Computed values

Mg4ZrSnO8 (P2/m) by HSE06 => computed E_g 5.28 eV
Ag3AlGa2O6 (silver aluminum gallium oxide) (C2/m), +2% axial strain along [001] at fixed cross-section by PBEsol => E(ε) − E(0) 5.676 meV per atom, uniaxial stress σ (positive in tension) 7.657 GPa